[r²SCAN] WEuO4 [I41/a]: enthalpy of formation = -2.9 eV/atom
[r²SCAN+U] H3OVBr3 [P63]: enthalpy of formation = -1.0 eV/atom
[r²SCAN] Ag2CdO4 [P-1]: enthalpy of formation = -0.3 eV/atom
[PBE] PtF3 [R-3]: enthalpy of formation = -1.1 eV/atom
[r²SCAN] RuSrSi [P4/nmm]: enthalpy of formation = -0.7 eV/atom
[r²SCAN+U] CrFe3O6 [R32]: enthalpy of formation = -1.9 eV/atom
[r²SCAN+rVV10] Ga5CuTe8 [P-42m]: enthalpy of formation = -0.4 eV/atom
[r²SCAN+U] Rb2MnCl4 [I4/mmm]: enthalpy of formation = -2.0 eV/atom